Simulation summary

Al3GaO4 (space group C2), +2% biaxial strain in the (001) plane, other dimensions held; vdW-DF3-opt2 (remark: doubtful); effective mass of electrons 0.95 m₀
In3Al3P4As2 (space group P3m1), biaxial ε_∥ = +1%, (0001) plane; PBEsol+D3; effective mass of electrons 0.09 m₀
Ti2WMoS8 (space group Imm2); r²SCAN+D3(BJ); ΔE_f -1.20 eV atom⁻¹
Ir2RhS8 (space group P-1); r2SCAN meta-GGA; a 5.682 Å; b-axis lattice constant 5.686 Å; lattice parameter c 5.693 Å; volumetric mass density 6.717 g cm⁻³; mean nearest-neighbor separation 2.215 Å
CaCu3O4 (space group Cmmm), ε = -1.5% along [010], all other strain components zero; r2SCAN meta-GGA; mean nearest-neighbor separation 1.976 Å; minimum distance from O to its nearest neighbors 1.903 Å; longest O bond length in the first coordination shell 1.923 Å
Ba3AsClBr2 (space group P4/mmm), cell parameters taken from Sr3AsClBr2; revPBE0; computed E_g 1.82 eV
HfZr2MoN4 (space group C2); HSE06 hybrid DFT; DOS within ~0.4 eV of E_F 0.239 states/eV per atom
Ba2SrGaO (space group P4/mmm); LAK; DOS within ~0.2 eV of E_F 0.664 states/eV per atom
Hg2MgSSe2 (space group P-3m1); SCAN+rVV10; ΔE_f -0.45 eV atom⁻¹
Tl2VSCl5 (space group I4mm), biaxial ε_∥ = +3%, (001) plane; HSE12; computed smallest direct gap 2.494 eV
Ti6N6TeS2 (space group P-31m); GGA-PBEsol (remark: without LO-TO splitting); ω_max(Γ) 668 cm^-1
LaAg2BiO2Se2 (space group P4mm); GGA-PBEsol; bulk elastic modulus 79 GPa
TaRhAuZn (space group I-4m2); GGA-PBEsol; DOS within ~0.2 eV of E_F 0.893 states/eV per atom; mean Fermi velocity ⟨v_F⟩ 2.460 10⁵ m/s
IrNiCoCu (space group P3m1); revTPSS; magnetic moment per atom 0.74 Bohr magnetons per atom
Cr3WTi2C6 (space group C2/m), -4.5% [010] uniaxial strain; r2SCAN meta-GGA; DOS within ~0.4 eV of E_F 0.408 states/eV per atom; near-E_F spin polarization 37.20 %; maximum spin magnetic moment on a single atom 2.202 μB; ΔE vs. the undeformed cell 28.27 meV/atom; uniaxial stress (tension positive) -20.66 GPa
Cu3Se2 (space group R32), under 16 GPa pressure; r2SCAN meta-GGA; a 5.998 Å; lattice parameter c 7.011 Å; volumetric mass density 7.949 g cm⁻³; mean nearest-neighbor separation 2.357 Å; minimum distance from Cu to its nearest neighbors 2.357 Å; longest Cu bond length in the first coordination shell 2.529 Å; vs experimental value: Cu3Se2 (umangite, P-421m) at ambient pressure: density 6.604 g/cm³ (X-ray density)